Simulation summary

When GdAg2In (Pm-3m) is calculated with mBEEF, the density of states within about 0.4 eV of the Fermi level is 0.523 states/eV per atom, the spin polarisation near the Fermi level is 25.28 % and the largest spin moment on one atom is 7.213 μB.
When Ir3CuZn4 (#63) is calculated with WC, the density of states within about 0.4 eV of the Fermi level is 0.444 states/eV per atom.
We ran LDA on IrNi3Ag6Al2 (P3m1) (on the lattice of IrNi3Cu6Al2) and found that its density of states within about 0.4 eV of the Fermi level is 0.450 states/eV per atom.
When TaV3Cu2 (#2) is calculated with LDA, the density of states within about 0.4 eV of the Fermi level is 0.913 states/eV per atom.
We ran BEEF-vdW on ScPd2Ni (P4/mmm) (spins alternating (001) planes) and found that its density of states within about 0.4 eV of the Fermi level is 0.890 states/eV per atom and its largest spin moment on one atom is 0.000 μB.
We ran r2SCAN on NiSiP2 (Ima2) and found that its density of states within about 0.4 eV of the Fermi level is 0.461 states/eV per atom.
We ran HSE06 on HfTiZr2Pt2Si6 (Cm) and found that its density of states within about 0.4 eV of the Fermi level is 0.377 states/eV per atom.
When NbWSe5 (#11) (biaxial ε∥ = +2.4%, (100) plane) is calculated with HSE06, the density of states within about 0.4 eV of the Fermi level is 0.127 states/eV per atom.
When Fe9Co2Pd (#123) is calculated with PBEsol, the density of states within about 0.4 eV of the Fermi level is 0.808 states/eV per atom, the spin polarisation near the Fermi level is -21.86 %, the shear modulus (Hill average) is 88.77 GPa, the Young's modulus (Hill average) is 232.6 GPa, the elastic constant C11 is 330.9 GPa and the elastic constant C12 is 90.69 GPa.
We ran PBEsol on CrAgNi2 (#22) and found that its density of states within about 0.4 eV of the Fermi level is 1.022 states/eV per atom and its largest spin moment on one atom is 2.572 μB.
When Ca2SiTe4 (#74) (62% unlike-species pairs, Imma ordering) is calculated with LDA, the density of states within about 0.4 eV of the Fermi level is 0.303 states/eV per atom.
We ran rVV10 on Al2P4N3As3 (Amm2) (remark: doubtful) and found that its density of states within about 0.4 eV of the Fermi level is 0.283 states/eV per atom.
We ran r2SCAN on Re3TiS4Te4 (#160) and found that its density of states within about 0.4 eV of the Fermi level is 0.448 states/eV per atom.
We ran HSE06 on B2 FeCo and found that its density of states within about 0.4 eV of the Fermi level is 0.133 states/eV per atom, its spin polarisation near the Fermi level is 71.83 % and its largest spin moment on one atom is 3.339 μB. In experiments on it, the ordered moment is 2.9 μB (for Fe, ordered alloy, neutron diffraction and magnetometer).
We ran vdW-DF-cx on Ti4PtNiAl6 (#44) (biaxial ε∥ = +0.5%, (001) plane) and found that its density of states within about 0.4 eV of the Fermi level is 0.713 states/eV per atom.
We ran HSE12s on Ba3Sr3Pb2SbGe3 (#5) (biaxial ε∥ = -2%, (010) plane) and found that its density of states within about 0.4 eV of the Fermi level is 0.443 states/eV per atom.